Computed values

Task: estimate the r2SCAN result for CrNbI6 (space group P-31m) (remark: the magnetic order is undecided).
Answer: net magnetic moment 0.00 μB/atom

Q: What does r2SCAN+rVV10 give for Cu$_2$SSe$_2$Sn (space group #36)?
A: The net magnetic moment is 0.00 μB/atom.